Simulation summary

Crystal & Symmetry & Case & Theory & Remark & Result & experimental value \\
\hline
ordered Mg$_{0.25}$Zn$_{0.75}$S & P$\bar{4}$3m, cubic & point defect $\mathrm{S_{i}}$ & r2SCAN with HSE06 band edges & - & unpaired electrons (charge +2) 0.00; unpaired electrons (charge +1) 1; unpaired electrons (charge 0) 0.00; unpaired electrons (charge -1) 1; unpaired electrons (charge -2) 0.00 & - \\
Ti$_2$Cu & I4/mmm, tetragonal & (001) facet, top layer Cu, then Ti and, on the other side, top layer Ti, then Ti & r2SCAN & - & mean surface energy 1.93 J/m²; mean tensile surface stress averaged over directions 1.7 N/m & - \\
GaAlO$_3$ & Pna2$_1$, orthorhombic & (010) facet, top layer 2 O, then Ga & r2SCAN & - & surface energy 1.58 J/m² & - \\
CaZnO$_2$ & Pna2$_1$, orthorhombic & point defect $\mathrm{N_{O}}$, 4a position with (x, y, z) = (0.1, 0.14, 0.45) & r2SCAN with HSE06 band edges & - & transition level above valence band (+1/0) 1.01 eV; transition level below conduction band (+1/0) 2.83 eV; transition level above valence band (0/-1) 2.20 eV; transition level below conduction band (0/-1) 1.64 eV & - \\
Ca$_3$Al$_2$As$_4$ & C2/c, monoclinic & - & r2SCAN & - & energy above hull 0.0 meV/atom; cohesive energy 3.92 eV/atom; density 3.61 g/cm³ & density = 3.71 g/cm³ (X-ray density, X-ray diffraction) \\
TiAuIn & F$\bar{4}$3m, cubic & (100) facet, top layer Au, then TiIn and, on the other side, top layer TiIn, then Au & r2SCAN & - & mean surface energy 1.76 J/m²; mean tensile surface stress averaged over directions 0.3 N/m & - \\
ordered Sc$_{0.5}$Al$_{0.5}$N & Pmc2$_1$, orthorhombic & point defect $\mathrm{Fe_{Sc}}$, at the allowed chemical potentials that minimize its formation energy & r2SCAN with HSE06 band edges & - & formation energy with Fermi level at valence band top (charge +3) -0.89 eV; formation energy with Fermi level at valence band top (charge +2) -0.88 eV; formation energy with Fermi level at valence band top (charge +1) -0.37 eV; formation energy with Fermi level at valence band top (charge 0) 0.55 eV; formation energy with Fermi level at valence band top (charge -1) 3.52 eV; formation energy with Fermi level at valence band top (charge -2) 7.58 eV & - \\
β-Ga2O3 & C2/m & C on O's site next to Zr on Ga's site & r2SCAN & C_O–Zr_Ga(+4) has rearranged away from the named sites; C_O–Zr_Ga(+4) may not be converged & binding energy (positive if they attract) (C_O(+3) + Zr_Ga(+1) → C_O–Zr_Ga(+4)) -1.02 eV & - \\
Cu2TiSe3 & C2/m & Cu vacancy, site 4i at 0.29 0 0.56 & r2SCAN with HSE06 band edges & - & transition level above valence band (0/-1) 0.03 eV; transition level below conduction band (0/-1) 0.81 eV & - \\
MgRu2O6 & P321 & (10-11) surface, ending in Ru over RuO3 and, on the other side, ending in RuO3 over 3 O & r2SCAN & - & mean surface energy 1.36 J/m²; mean tensile surface stress averaged over directions -1.7 N/m & - \\
BiPd$_2$O$_4$ & P$\bar{1}$, triclinic & (100) facet, top layer O, then BiO and, on the other side, top layer O, then O and 3 Pd & r2SCAN & - & mean surface energy 0.88 J/m²; mean tensile surface stress averaged over directions 1.3 N/m & - \\
SrIrGe$_3$ & I4mm, tetragonal & (100) facet, top layer SrIrGe$_3$, then SrIrGe$_3$ & r2SCAN & - & surface energy 0.94 J/m² & - \\
ordered Sc$_{0.125}$Al$_{0.875}$N & Cm, monoclinic & neutral point defect $\mathrm{Va_{Al}}$, 4b lattice site, (x, y, z) = (0.34, 0.25, 0.17), Al-rich chemical potential limit & r2SCAN & - & unrelaxed formation energy 10.22 eV; change of net moment 3 μB & - \\
Ca$_3$Al$_2$Si$_3$O$_{12}$ garnet & - & point defect $\mathrm{B_{Si}}$ & r2SCAN with HSE06 band edges & further charges may be stable & unpaired electrons (charge 0) 1; unpaired electrons (charge -1) 0.00 & - \\
SrLaPd$_4$ & F$\bar{4}$3m, cubic & (111) facet, top layer a half layer of Sr, then 3 Pd and, on the other side, top layer a half layer of Sr, then Pd & r2SCAN & - & mean surface energy 1.04 J/m²; mean tensile surface stress averaged over directions 1.9 N/m & - \\
Sr2CoGe2O7 & P-421m & (110) surface, ending in Sr over 2 O, from the bulk band edges & r2SCAN+U & - & electron affinity 1.82 eV & - \\